First-principles data

Q: What does r²SCAN give for Al<sub>3</sub>BC<sub>7</sub>Zr<sub>6</sub> (No. 160)?
A: The bulk modulus is 201 GPa.

Q: What does r²SCAN give for Li<sub>2</sub>SSeZn (No. 160)?
A: The bulk modulus is 40 GPa.

Task: estimate the GGA-PBEsol result for Co<sub>3</sub>Lu<sub>5</sub> (No. 130).
Answer: bulk modulus 84 GPa

Task: estimate the r²SCAN result for BeMoSi<sub>2</sub>Tc<sub>4</sub> (No. 140).
Answer: bulk modulus 269 GPa

Q: What does r²SCAN give for HgSe<sub>3</sub>Zn<sub>2</sub> (No. 44)?
A: The bulk modulus is 60 GPa.

Q: What does r²SCAN give for Ga<sub>2</sub>IrZn (No. 136)?
A: The bulk modulus is 130 GPa.

Task: estimate the r²SCAN result for Ni2O(SO4) (C2/m).
Answer: bulk modulus 78 GPa

Task: estimate the r²SCAN result for N<sub>2</sub>NaRe (No. 194).
Answer: bulk modulus 198 GPa

Q: What does r²SCAN give for MgZr4N6 (C2/m)?
A: The bulk modulus is 189 GPa.

Task: estimate the r²SCAN+rVV10 result for Cd2TeSe (P-4m2).
Answer: bulk modulus 48 GPa

Q: What does r²SCAN give for BiHfLa<sub>2</sub>O<sub>4</sub> (No. 123)?
A: The bulk modulus is 101 GPa.

Q: What does r²SCAN give for O<sub>2</sub>SnZr<sub>2</sub> (No. 139)?
A: The bulk modulus is 141 GPa.

Task: estimate the GGA-PBEsol result for Ac<sub>2</sub>Al<sub>4</sub>Cd<sub>3</sub>Mg (No. 115).
Answer: bulk modulus 63 GPa

Task: estimate the r²SCAN result for AgLiSc<sub>2</sub> (No. 216).
Answer: bulk modulus 55 GPa

Q: What does r²SCAN give for sphalerite (zinc sulfide)?
A: The bulk modulus is 78 GPa.
As measured, it has a bulk modulus of 77.6 GPa (zincblende).

Task: estimate the GGA-PBEsol result for Sc3ZrON3 (Pm-3m).
Answer: bulk modulus 227 GPa

Q: What does r²SCAN give for ScOF (R-3m)?
A: The bulk modulus is 166 GPa.

Task: estimate the r²SCAN result for Mg<sub>2</sub>O<sub>3</sub>Zn (No. 71).
Answer: bulk modulus 175 GPa

Task: estimate the GGA-PBEsol result for MnO<sub>5</sub>Y<sub>2</sub> (No. 12).
Answer: bulk modulus 150 GPa

Task: estimate the r²SCAN result for In<sub>6</sub>S<sub>6</sub>ScSe<sub>2</sub> (No. 225).
Answer: bulk modulus 59 GPa

Task: estimate the r²SCAN result for Zn2PtO4 (Cmmm).
Answer: bulk modulus 132 GPa

Q: What does GGA-PBEsol give for CNaNb<sub>2</sub>S<sub>2</sub> (No. 194)?
A: The bulk modulus is 113 GPa.

Task: estimate the r²SCAN+U result for Cd<sub>3</sub>MnO<sub>4</sub> (No. 139).
Answer: bulk modulus 152 GPa

Task: estimate the r²SCAN+U result for CaCo6O12 (C2/c).
Answer: bulk modulus 50 GPa